Simulation summary

We ran r²SCAN on hexagonal GaPdSc(10-10) (P-62m, no. 189) (6.3 Å thick) and found that its vacuum work function is 3.7 eV.
When rhombohedral Ni3Pd (R-3m, no. 166) is calculated with PBEsol, the C12 is 157.4 GPa, the C13 is 133.9 GPa, the C33 is 380.1 GPa, the C44 is 83.37 GPa, the highest spin magnetic moment among all atomic sites is 0.711 μB and the ν_VRH is 0.313.
When a sheet of In6Ga2TeSe7 is calculated with HISS (remark: doubtful), the ionization potential is 6.5 eV.
When ScAlO3 (P21/m) is calculated with mTASK, the CBM effective mass is 3.23 m_0.
We ran TM on rhombohedral PtBa2(11-20) (R-3m, no. 166) (11.3 Å thick) and found that its vacuum work function is 2.3 eV.
When triclinic SnAg2BaS3Se (P1, no. 1) is calculated with HSE06, the calculated widest gap in the density of states around EF is 1.329 eV and the calculated highest occupied to lowest unoccupied eigenvalue gap is 1.329 eV.
We ran PBEsol on manganese on the chromium site (next to 5 Cr and 7 Rh) in monoclinic Rh4Cr3 (C2/m, no. 12) (16.7% Mn doping) (remark: doubtful) and found that its lattice parameter a is 8.319 Å, its b is 3.671 Å, its c is 5.858 Å, its average distance from the impurity site to the 12 nearest atoms is 2.599 Å and its ΔV_atom/V_atom is 0.133 %.
When the (100) surface of CaRuSn (P4/nmm) (9.0 Å film) is calculated with HSE06, the vacuum work function is 3.6 eV.
We ran WC on monoclinic ZnSr2GeN (P2_1/m, no. 11) (remark: doubtful: it includes the strain energy of another functional's geometry) and found that its formation energy is -0.6 eV/atom.
We ran r2SCAN-L on C15 Ir2Yb and found that its formation energy is -0.7 eV/atom.
When NaCu4S4 (P-3m1) is calculated with r²SCAN, the average DOS within approximately ±0.4 eV of the Fermi level is 0.269 states/eV per atom.
When monoclinic PtSc6Se5(010) (C2/m, no. 12) (5.7 Å thick) is calculated with HSE06, the conduction band minimum below the vacuum level is 2.8 eV.
We ran LDA on a film, in (0001) orientation, of rhodium metal (ca. 13 Å thick, outermost rhodium exchanged for nickel) and found that its magnetic moment per atom is 0.3 Bohr magnetons per atom.
When monoclinic Ag2PrLaO5 (Cm, no. 8) is calculated with PBEsol, the mean separation ⟨d⟩ between lanthanum and its 8 closest neighbors is 2.556 Å and the mean separation ⟨d⟩ between praseodymium and its 8 closest neighbors is 2.479 Å.
We ran PBEsol on tetragonal PdRhLaSbAs(100) (P4/nmm, no. 129) (8.9 Å thick) and found that its surface energy γ is 1.2 J m⁻².
When V6RhCo (Pm-3) is calculated with HSE06, the average DOS within approximately ±0.4 eV of the Fermi level is 0.539 states/eV per atom.
We ran LDA on orthorhombic CuNi2Ti(001) (Pmmn, no. 59) (8.7 Å thick) (remark: doubtful: it includes the strain energy of another functional's geometry) and found that its surface energy γ is 2.4 J m⁻².
We ran LDA on CoIr3Sb4P4 (P1) (remark: doubtful: it includes the strain energy of another functional's geometry) and found that its formation energy is -0.5 eV/atom.
We ran PBEsol on a neutral aluminum vacancy in monoclinic AlGaSSe2 (Cc, no. 9) (simulation box of 30 atoms) and found that its total magnetization of the cell is 1 μB and its highest spin magnetic moment among all atomic sites is 0.279 μB.
We ran PBEsol on MgIrNiGa (F-43m) and found that its ν_VRH is 0.378.
When rhombohedral Zr4Hf2Sc (R-3m, no. 166) is calculated with PBEsol, the C33 is 160.1 GPa, the C44 is 30.96 GPa, the ν_VRH is 0.317, the polycrystalline longitudinal sound velocity is 4.240 km s⁻¹, the transverse elastic wave velocity in the polycrystal is 2.195 km s⁻¹ and the Debye temperature from elastic constants is 259.7 K.
We ran PET-OMat-S (machine-learned potential) on the (010) surface of MgCdZn2Se4 (Cm) (6.2 Å film) and found that its surface energy γ is 0.3 J m⁻².
We ran r²SCAN on niobium on the bismuth site (site 1 of 2) in beta-bismuth tantalate (1-in-4 replacement) (remark: doubtful: differences from other cells or methods may come from unequal k-meshes, smearings or other settings) and found that its highest spin magnetic moment among all atomic sites is 1.102 μB.
We ran r²SCAN on tetragonal CuY2Ca (P4/mmm, no. 123) and found that its average DOS within approximately ±0.4 eV of the Fermi level is 1.028 states/eV per atom.